Computed values

gas-phase reaction AlMe2Et → AlMe2 + Et
functional: CCSD(T)//PBE0-D3(BJ)
remark: not checked against measurements
bond dissociation enthalpy at 298 K: 321.8 kJ mol⁻¹

gas-phase reaction AsCl2(OEt) → AsCl2 + OEt
functional: r2SCAN-D4//PBE0-D3(BJ)
remark: not checked against measurements
bond dissociation enthalpy at 298 K: 289.6 kJ mol⁻¹